Computed values

CaGeP2O8 (space group C2/c)
functional: DFT-r2SCAN
Ge 4s PDOS per atom integrated over occupied states: 0.6
DOS-weighted average of E − E_VBM over occupied Ge 4s states: -9.65 eV
Ge 4p PDOS per atom integrated over occupied states: 1.0
DOS-weighted average of E − E_VBM over occupied Ge 4p states: -6.64 eV
P 3p PDOS per atom integrated over occupied states: 1.1
DOS-weighted average of E − E_VBM over occupied P 3p states: -5.23 eV

Bi3In12Zn (space group P4/mmm)
functional: DFT-r2SCAN
Zn 3d PDOS per atom integrated over occupied states: 10
occupied Zn 3d band center relative to the Fermi level: -7.34 eV
In 5s PDOS per atom integrated over occupied states: 1.4
occupied In 5s band center relative to the Fermi level: -4.44 eV
In 5p PDOS per atom integrated over occupied states: 1.7
occupied In 5p band center relative to the Fermi level: -3.63 eV

Pu3AgRb2O12 (space group R-3m)
functional: r2SCAN+U
Pu 5f PDOS per atom integrated over occupied states: 4.8
DOS-weighted average of E − E_VBM over occupied Pu 5f states: -2.12 eV
O 2p PDOS per atom integrated over occupied states: 4.4
DOS-weighted average of E − E_VBM over occupied O 2p states: -2.54 eV

MnCuSb2Se5 (space group Cmc21)
functional: r2SCAN+rVV10
Sb 5p PDOS per atom integrated over occupied states: 2.5
Se 4p PDOS per atom integrated over occupied states: 4.6
occupied Se 4p band center relative to the Fermi level: -3.11 eV

BiNa4Sb3Te8 (space group R-3m)
functional: r2SCAN+rVV10
Bi 6s PDOS per atom integrated over occupied states: 2.0
DOS-weighted average of E − E_VBM over occupied Bi 6s states: -10.57 eV
Bi 6p PDOS per atom integrated over occupied states: 2.5
Sb 5s PDOS per atom integrated over occupied states: 2.0
DOS-weighted average of E − E_VBM over occupied Sb 5s states: -8.38 eV
Sb 5p PDOS per atom integrated over occupied states: 2.6

Rb2PoI6 (space group I4/m)
functional: r2SCAN+rVV10
Rb 4p PDOS per atom integrated over occupied states: 6.0
DOS-weighted average of E − E_VBM over occupied Rb 4p states: -10.02 eV
Po 6p PDOS per atom integrated over occupied states: 3.1
I 5p PDOS per atom integrated over occupied states: 5.4
DOS-weighted average of E − E_VBM over occupied I 5p states: -1.13 eV

Ni5HfAs (space group P4/mmm)
functional: DFT-r2SCAN
As 4p PDOS per atom integrated over occupied states: 3.9
occupied As 4p band center relative to the Fermi level: -5.38 eV

AlAg4Mg3 (space group I4/mmm)
functional: DFT-r2SCAN
Ag 4d PDOS per atom integrated over occupied states: 9.8
occupied Ag 4d band center relative to the Fermi level: -5.62 eV
Al 3p PDOS per atom integrated over occupied states: 3.2
occupied Al 3p band center relative to the Fermi level: -3.21 eV

Ag2BiZnF8 (space group P2/m)
functional: DFT-r2SCAN
Zn 3d PDOS per atom integrated over occupied states: 10
DOS-weighted average of E − E_VBM over occupied Zn 3d states: -4.16 eV
F 2p PDOS per atom integrated over occupied states: 5.7
DOS-weighted average of E − E_VBM over occupied F 2p states: -3.79 eV

Ga2PtLaGe (space group I4mm)
functional: DFT-r2SCAN
Ga 4s PDOS per atom integrated over occupied states: 1.1
occupied Ga 4s band center relative to the Fermi level: -6.53 eV
Ga 4p PDOS per atom integrated over occupied states: 2.0
occupied Ga 4p band center relative to the Fermi level: -3.59 eV
Ge 4s PDOS per atom integrated over occupied states: 1.3
occupied Ge 4s band center relative to the Fermi level: -8.69 eV

C4H14N2O11S2U (space group C2/c)
functional: r2SCAN+rVV10
S 3p PDOS per atom integrated over occupied states: 1.2
DOS-weighted average of E − E_VBM over occupied S 3p states: -5.86 eV

Y8RuIn2 (space group C2/m)
functional: DFT-r2SCAN
In 5p PDOS per atom integrated over occupied states: 2.6
occupied In 5p band center relative to the Fermi level: -1.82 eV

AlSc3O6 (space group R-3)
functional: DFT-r2SCAN
Sc 3d PDOS per atom integrated over occupied states: 1.2
DOS-weighted average of E − E_VBM over occupied Sc 3d states: -2.25 eV
Al 3p PDOS per atom integrated over occupied states: 0.6
DOS-weighted average of E − E_VBM over occupied Al 3p states: -3.37 eV
O 2p PDOS per atom integrated over occupied states: 5.0
DOS-weighted average of E − E_VBM over occupied O 2p states: -1.85 eV

Ga6PtRu5 (space group Immm)
functional: DFT-r2SCAN
Ga 4p PDOS per atom integrated over occupied states: 2.0
occupied Ga 4p band center relative to the Fermi level: -4.17 eV

Fe2O(PO4) (space group C2/c)
functional: r2SCAN+U
Fe 3d PDOS per atom integrated over occupied states: 5.9
DOS-weighted average of E − E_VBM over occupied Fe 3d states: -5.58 eV
P 3p PDOS per atom integrated over occupied states: 1.0
DOS-weighted average of E − E_VBM over occupied P 3p states: -7.46 eV
O 2p PDOS per atom integrated over occupied states: 5.2
DOS-weighted average of E − E_VBM over occupied O 2p states: -4.93 eV

NpPaRb2Se4 (space group P2/m)
functional: r2SCAN+rVV10
Np 5f PDOS per atom integrated over occupied states: 4.2
occupied Np 5f band center relative to the Fermi level: -1.37 eV
Se 4p PDOS per atom integrated over occupied states: 4.7
occupied Se 4p band center relative to the Fermi level: -3.75 eV

Sr3La (space group P-6m2)
functional: DFT-r2SCAN
La 5d PDOS per atom integrated over occupied states: 2.5
occupied La 5d band center relative to the Fermi level: -0.72 eV
La 4f PDOS per atom integrated over occupied states: 0.1
occupied La 4f band center relative to the Fermi level: -0.61 eV

PuCsSF2 (space group Cmcm)
functional: DFT-r2SCAN
S 3p PDOS per atom integrated over occupied states: 4.6
occupied S 3p band center relative to the Fermi level: -3.30 eV
F 2p PDOS per atom integrated over occupied states: 5.6
occupied F 2p band center relative to the Fermi level: -5.61 eV

PtNi2Si2 (space group P4/mbm)
functional: DFT-r2SCAN
Ni 3d PDOS per atom integrated over occupied states: 8.9
occupied Ni 3d band center relative to the Fermi level: -2.93 eV
Pt 5d PDOS per atom integrated over occupied states: 9.0
occupied Pt 5d band center relative to the Fermi level: -4.46 eV
Si 3p PDOS per atom integrated over occupied states: 3.0
occupied Si 3p band center relative to the Fermi level: -5.68 eV

AcBaON (space group Pca21)
functional: r2SCAN+rVV10
O 2p PDOS per atom integrated over occupied states: 5.1
DOS-weighted average of E − E_VBM over occupied O 2p states: -2.90 eV
N 2p PDOS per atom integrated over occupied states: 4.0
DOS-weighted average of E − E_VBM over occupied N 2p states: -1.17 eV

TiAg2Na2S4 (space group I-42m)
functional: r2SCAN+rVV10
Ag 4d PDOS per atom integrated over occupied states: 9.8
DOS-weighted average of E − E_VBM over occupied Ag 4d states: -3.59 eV
Ti 3d PDOS per atom integrated over occupied states: 2.8
DOS-weighted average of E − E_VBM over occupied Ti 3d states: -2.83 eV
S 3p PDOS per atom integrated over occupied states: 4.9
DOS-weighted average of E − E_VBM over occupied S 3p states: -2.78 eV

MnLa2Ge4 (space group Amm2)
functional: DFT-r2SCAN
La 5d PDOS per atom integrated over occupied states: 2.1
occupied La 5d band center relative to the Fermi level: -2.45 eV
La 4f PDOS per atom integrated over occupied states: 0.2
occupied La 4f band center relative to the Fermi level: -1.53 eV
Mn 3d PDOS per atom integrated over occupied states: 5.6
occupied Mn 3d band center relative to the Fermi level: -3.01 eV

RuBiO4 (space group C2/c)
functional: DFT-r2SCAN
Bi 6s PDOS per atom integrated over occupied states: 1.7
DOS-weighted average of E − E_VBM over occupied Bi 6s states: -9.01 eV
Bi 6p PDOS per atom integrated over occupied states: 1.3
DOS-weighted average of E − E_VBM over occupied Bi 6p states: -4.47 eV
Ru 4d PDOS per atom integrated over occupied states: 5.6
DOS-weighted average of E − E_VBM over occupied Ru 4d states: -4.45 eV

Sn4Pd4Y3 (space group Immm)
functional: DFT-r2SCAN
Y 4d PDOS per atom integrated over occupied states: 2.0
occupied Y 4d band center relative to the Fermi level: -2.40 eV
Pd 4d PDOS per atom integrated over occupied states: 9.3
occupied Pd 4d band center relative to the Fermi level: -3.20 eV
Sn 5s PDOS per atom integrated over occupied states: 1.3
occupied Sn 5s band center relative to the Fermi level: -7.96 eV